Q: What does transition-state theory with Eckart tunneling on PW6B95-D3(BJ)//ωB97X-D3(BJ) give for the protonolysis reaction Ta(CH₃O)₂Br₃(g) + CH₃OH(g) → Ta(CH₃O)₃Br₂(g) + HBr(g) (remark: the same calculation in ωB97M-V missed its lab check on rates)?
A: The common logarithm of the high-pressure limiting rate coefficient in cm³ molecule⁻¹ s⁻¹ at 100 °C is -15.2, the common logarithm of the high-pressure limiting rate coefficient in cm³ molecule⁻¹ s⁻¹ at 200 °C is -15.1, the common logarithm of the high-pressure limiting rate coefficient in cm³ molecule⁻¹ s⁻¹ at 300 °C is -15.0 and the common logarithm of the high-pressure limiting rate coefficient in cm³ molecule⁻¹ s⁻¹ at 400 °C is -14.9.